interstitial C near the interface of SiO$_2$ with the polar 4H-SiC faces, (0001) and (000-1), 2.4 Å into the 4H-SiC from interface 2, the C face, (000-1), of 4H-SiC against SiO2, bonded to 2 C at charge +2, bonded to 2 C + 2 Si at charge -2
functional: HSE06 hybrid DFT
remark: one site in one model; this method missed its lab check
transition level above valence band of 4H-SiC (+2/+1): 1.12 eV
transition level below conduction band of 4H-SiC (+2/+1): 2.01 eV
transition level above valence band of amorphous SiO2 (+2/+1): 3.51 eV
transition level below conduction band of amorphous SiO2 (+2/+1): 3.97 eV
transition level above valence band of 4H-SiC (+1/0): 1.35 eV
transition level below conduction band of 4H-SiC (+1/0): 1.79 eV